Simulation summary

Compound, Symmetry, Case, Theory, Remark, Result, measured
TiAl3 (titanium trialuminide), No. 123, -, HISS, -, calculated band gap 0.0 eV, "TiAl3 (phase not stated): band gap 0 eV (metallic, no gap)"
BiSbO4 (bismuth antimonate), No. 88, on the lattice of BiVO4, DFT (PBEsol), -, lowest optical phonon frequency at Γ (imaginary shown as negative) -29.21 cm^-1, -
NbAu2, No. 139, -, HSE06 hybrid DFT, -, density of electronic states g(E) within roughly 0.2 eV on either side of the Fermi level 0.558 states/eV per atom; Fermi velocity averaged over the Fermi surface 7.226 10⁵ m/s, -
Mg2Al2Se3Te2, No. 164, -, rev-vdW-DF2, without LO-TO splitting, highest Γ-point phonon frequency 450 cm^-1, -
α-Ti, P63/mmc, "+2% uniaxial strain along [0001], other dimensions held", DFT-LDA, -, calculated band gap 0.0 eV, "unstrained Ti (P63/mmc): band gap 0 eV (a metal, no gap)"
B8 barium monoxide, -, +2.4% uniaxial strain along [1-100], PET-OMat-S (machine-learned potential), -, lowest optical phonon frequency at Γ (imaginary shown as negative) 76.65 cm^-1, -
In2Ga2AsBi3, No. 25, on the lattice of In2Ga2AsSb3, N12, -, calculated band gap 0.0 eV, -
Cs2SeI4, I4/mmm, "+2.4% biaxial strain in the (001) plane, other dimensions held", WC, -, total energy per atom referenced to zero strain 2.163 meV per atom; direction-averaged in-plane stress σ_ip (positive for tension) 0.314 GPa, -